crystal  symmetry  case  method  remark  density of states within about 0.4 eV of the Fermi level [states/eV per atom]
1T-TiSe$_2$  -  Al replacing Ti, on 1 of 9 sublattice sites  PBE+D3(BJ)  -  0.293
SnSeTe  -  As replacing Se in a sheet, 25% As substitution  PBEsol  -  0.398
1T-TiS$_2$  -  neutral interstitial Ti, supercell size: 27 atoms  r2SCAN+D3(BJ)  -  0.394
nickeline (NiAs)  P63/mmc  (11-20) surface, 5.5 Å film  vdW-DF-cx  -  0.675
TiSnS$_4$  P2/m  Nb replacing Ti, on 1 of 4 sublattice sites  PBE+D3(BJ)  doubtful: the average over energy may be far from the value at the Fermi level itself, and can even change the other way  0.210
In  Im-3m  -  RPBE  doubtful: the k-mesh, or the interpolation on it, may be too coarse  0.559
In$_2$CO  R3m  -  PBE  -  0.187
HfZr2N3  P-3m1  neutral Zr-on-Hf antisite, 24-atom cell  PBEsol  -  0.303
TiZrNTe2  -  Hf substituting for Zr in a sheet, 1 in 7  PBEsol  -  0.450
ZrMoN$_2$  P$\bar{6}$m2  neutral Zr vacancy, supercell size: 36 atoms  PW91  -  0.293
Nb$_6$InSn  Pm$\bar{3}$  -  RPBE  doubtful  1.193
RhTe  P6$_3$/mmc  neutral Rh vacancy, supercell size: 32 atoms  PBEsol  -  0.630
ordered W$_{0.75}$Mo$_{0.25}$B$_2$  P3m1  neutral interstitial N atom, supercell size: 48 atoms  PBE  -  0.270
PbSi$_4$CGe$_4$  Imm2  Sb replacing Ge (site 1 of 4), 12.5% Sb substitution  r2SCAN+rVV10  -  0.155
vaesite (NiS$_2$)  -  P replacing S, on 1 of 16 sublattice sites  r²SCAN  -  0.679
Ta$_2$W$_3$C$_2$N$_3$  P3m1  H replacing N (site 1 of 3), 16.7% H substitution  PBE  -  0.207